1. Li2CdGeS4 (I-4): r2SCAN net magnetization 0.00 Bohr magnetons per atom
2. NiGa2 (Immm): r2SCAN net magnetization 0.00 Bohr magnetons per atom
3. Li3Cu4Te4 (P4mm): r2SCAN net magnetization 0.00 Bohr magnetons per atom
4. tetragonal Bi2 Na1 Ta4 Ti2 (I4/mmm): r2SCAN net magnetization 0.00 Bohr magnetons per atom
5. rhombohedral Pt4 Rb1 Y1 (R$\bar{3}$m): PBEsol net magnetization 0.00 Bohr magnetons per atom
6. Y2MgAs2Te (P4/nmm): r²SCAN+rVV10 net magnetization 0.00 Bohr magnetons per atom
7. La2TiO5 (C2/c): HSE06 net magnetization 0.00 Bohr magnetons per atom
8. rhombohedral Hf5 S13 Sc2 (R3): r²SCAN+rVV10 net magnetization 0.00 Bohr magnetons per atom
9. orthorhombic Pt1 Sn1 Te1 (Pca2$_{1}$): r2SCAN net magnetization 0.00 Bohr magnetons per atom
10. tetragonal rhodium vanadate (I4$_{1}$md): HSE06 net magnetization 0.00 Bohr magnetons per atom
11. tetragonal Ag1 Hg2 Zr5 (P4$_{2}$/mcm): PBEsol net magnetization 0.00 Bohr magnetons per atom
12. cubic Fe2 Ga1 Pa1 (Fm$\bar{3}$m): r2SCAN net magnetization 1.01 Bohr magnetons per atom
13. orthorhombic Rb1 Te3 (Cmcm): r²SCAN+rVV10 net magnetization 0.00 Bohr magnetons per atom
14. orthorhombic K2 Pd1 Se2 (Immm): r²SCAN+rVV10 net magnetization 0.00 Bohr magnetons per atom
15. orthorhombic Ag1 Br4 Sc1 (Cmmm): HSEsol net magnetization 0.00 Bohr magnetons per atom
16. cubic Be4 Co1 Ir3 (Im$\bar{3}$m): r2SCAN net magnetization 0.00 Bohr magnetons per atom